DFT results

At the r2SCAN+rVV10 with HSE06 band edges level, F(Se) in BiSe2 (C2/m, monoclinic) (Wyckoff position 4i (0.35, 0, 0.39), at the chemical potential limit that most favours the defect) shows a formation energy at the VBM for charge state +1 of 0.26 eV, a formation energy at the VBM for charge state 0 of 1.28 eV and a formation energy at the VBM for charge state -1 of 2.51 eV. At the r2SCAN+rVV10 level, As3H5O10 (111) (P-1, triclinic) (outermost layer H, subsurface half a plane of O, half a plane of O and O) shows a perpendicular relaxation of the outermost hydrogen atoms away from the slab's central plane of -0.63 angstrom. At the r²SCAN level, Ag4P2S7 (11-1) (C2/c, monoclinic) (outermost layer Ag, subsurface S) shows a perpendicular relaxation of the outermost silver atoms away from the slab's central plane of -0.70 angstrom. At the HSE06 level, Va(As) in AsIn4P3 (P-43m, cubic) (remark: further charges may be stable) shows a (1+/1-) thermodynamic transition level above the valence band edge of 0.92 eV and a (1+/1-) thermodynamic transition level below the conduction band edge of 0.22 eV. At the r2SCAN with HSE06 band edges level, O(i) in Fr2O12W3Zr (C2, monoclinic) (at the chemical potential limit most favorable to the defect) shows a formation energy (EF = Eg/2) of 2.37 eV. According to HSE06, a C(O)-Nb(Zr) pair in m-O2Zr has a pairing energy (Fermi level in the middle of the gap, positive if bound) of 0.12 eV, a pairing energy (Fermi level at the conduction band minimum, positive if bound) of -0.41 eV and a pairing energy (neutral defects, positive if bound) of 1.79 eV. According to r2SCAN with HSE06 band edges, Ti(Sr) in O5SiSrTi (C2/c, monoclinic) (remark: further charges may be stable) has a zero-phonon line for hole capture in charge state +1 of 2.83 eV, a structural relaxation energy after a defect of charge +1 captures a hole of 1.26 eV, a mean phonon energy Eph for capture of a hole by the +1 charge state of 60 meV, a classical barrier for nonradiative hole capture in charge state +1 of 0.48 eV, a photoluminescence peak energy for radiative recombination of a valence-band hole with the defect in charge state +1 of 1.56 eV and an emission linewidth at 300 K for hole capture by the +1 charge state of 0.72 eV. At the r²SCAN level, N2OZr2 (P1, triclinic) shows a distance to the convex hull of 0.0 meV/atom, an E_coh of 7.16 eV per atom and a theoretical density of 5.76 g/cc. At the DD-RSH-CAM level, N(O) in MoO6TeZn (P21212, orthorhombic) (4c position, (x, y, z) = (0.24, 0.18, 0.21)) shows a (3+/2+) thermodynamic transition level above the valence band edge of 1.91 eV, a (3+/2+) thermodynamic transition level below the conduction band edge of 3.11 eV, a (0/1-) thermodynamic transition level above the valence band edge of 2.00 eV and a (0/1-) thermodynamic transition level below the conduction band edge of 3.02 eV. At the HSE06 level, a random alloy of (Ba0.893Sr0.107)2In2O5 (Ima2, orthorhombic) shows a calculated electronic band gap Eg with SOC included of 2.21 eV, a calculated minimum direct band gap of 2.21 eV and a calculated band gap bowing parameter of -0.11 eV. At the r2SCAN+rVV10 with HSE06 band edges level, Al(Zr) in S2Zr (P63mc, hexagonal) (at the chemical potential limit most favorable to the defect) (remark: further charges may be stable) shows a formation energy at the VBM for charge state +1 of 1.39 eV and a formation energy at the VBM for charge state -1 of 1.97 eV. According to r²SCAN, the (100) surface of FeNi3 (C2/m) (ending in FeNi over 2 Ni and, on the other side, ending in 2 Ni over FeNi) has an avg. surface energy γs of 2.14 J m⁻² and a mean tensile surface stress averaged over in-plane directions of 2.3 N/m. At the HSE06 level, Te(i) in Cd3HgTe4 (P-43m, cubic) shows a (2+/1+) thermodynamic transition level above the valence band edge of 0.25 eV, a (2+/1+) thermodynamic transition level below the conduction band edge of 0.87 eV, a (1+/0) thermodynamic transition level above the valence band edge of 0.30 eV and a (1+/0) thermodynamic transition level below the conduction band edge of 0.82 eV. According to r2SCAN+rVV10, BiInTe2 (10-14) (R-3m, rhombohedral) (outermost layer BiInTe2, subsurface BiInTe2) has an electron work function of 4.04 eV. According to r²SCAN, Fe4MnSi3 (100) (Amm2, orthorhombic) (outermost layer Mn2FeSi3, subsurface 2 Fe) has an electron work function of 4.39 eV. According to r²SCAN, Cu and Sn on each other's sites in Cu6Sn5 (C2/c, monoclinic) (charge: 0) has an energy required to interchange two atoms on nearby lattice sites of 1.26 eV. At the r2SCAN with HSE06 band edges level, Cl on O's site in CaAu2O4 (I41/a) (in equilibrium with the phases into which the crystal would decompose) shows a formation energy at the VBM for charge state +1 of 0.47 eV, a formation energy at the VBM for charge state 0 of 2.97 eV and a formation energy at the VBM for charge state -1 of 5.86 eV. According to HSE06, Li on Cd's site in Cd2ZnS3 (Imm2) (remark: further charges may be stable) has a (1+/1-) thermodynamic transition level above the valence band edge of 0.30 eV and a (1+/1-) thermodynamic transition level below the conduction band edge of 2.07 eV. At the r²SCAN level, V7O13 (P-1) shows a total magnetic moment per atom of 0.45 μB/atom. At the r²SCAN level, Nd2S5U (110) (Pnma, orthorhombic) (outermost layer S, subsurface 2 S, from the bulk band edges) (remark: 4f levels left out) shows an electron affinity χ of 4.52 eV. At the HSE06 level, O vacancy in Bi4Ge3O12 (I-43d) (remark: further charges may be stable) shows a (2+/0) thermodynamic transition level above the valence band edge of 2.03 eV and a (2+/0) thermodynamic transition level below the conduction band edge of 2.93 eV. At the r2SCAN with HSE06 band edges level, interstitial Zr in ZrSiO4 (I41/amd) (in the growth that favours it most) shows a formation energy at the VBM for charge state -2 of 20.16 eV. At the r²SCAN level, a dilute Mn solute in AgTi2 (I4/mmm, tetragonal) (remark: it replaces Ag; with a chemical potential of -0.13 eV for the replaced atom) shows a solution enthalpy referenced to the pure solute element of 0.31 eV. According to HSE06, AsBeNa (10-10) (P63/mmc, hexagonal) (outermost layer Be (out of BeAs), subsurface As (out of BeAs) and 2 Na, from the bulk band edges) has an IP of 3.45 eV. At the r2SCAN with HSE06 band edges level, Si vacancy in Cd2SnSiP4 (I-4) shows a (1-/2-) thermodynamic transition level above the valence band edge of 1.74 eV and a (1-/2-) thermodynamic transition level below the conduction band edge of 0.22 eV. At the DD-RSH-CAM level, In(Cd) in wurtz-kesterite Ag2CdS4Sn shows a (1+/0) thermodynamic transition level above the valence band edge of 2.05 eV and a (1+/0) thermodynamic transition level below the conduction band edge of 0.02 eV. According to r²SCAN, the (100) surface of Sr8Rh5 (Pm-3m) (ending in half a plane of Rh over 4 Sr) has a specific surface energy of 0.73 J m⁻². According to r2SCAN with HSE06 band edges, Va(Mg) in MgS5Zn4 (P3m1, trigonal) (1a (0, 0, 0)) has a photoluminescence linewidth at 300 K for recombination of a conduction-band electron with the defect in charge state -1 of 0.36 eV. At the r²SCAN level, a dilute Au solute in Ti3AlN (Pm-3m) (remark: it replaces Al) shows an enthalpy of solution at saturation of -0.31 eV and a change in volume on solute incorporation of 0.1 Å³ per solute atom. At the HSE06 level, P migration by the vacancy mechanism in InGaAs2 (P-4m2) (ordered zinc-blende, on As's site, paired with a vacancy of As, charge +1) shows a ΔEm for migration in the (0 0 1) plane of 2.58 eV and a maximum saddle-point energy of jumps in which the solute moves of 2.58 eV. At the HSE06 level, Sb4SiTe7 (0001) (P-3m1, trigonal) (outermost layer Te, subsurface Sb, Te and Sb, from the bulk band edges) shows an electron affinity χ of 4.13 eV. According to HSE06, Li(i) migration in O2Ti (anatase, q = +1) (remark: this method missed its lab check) has a three-dimensional diffusion barrier of 0.59 eV.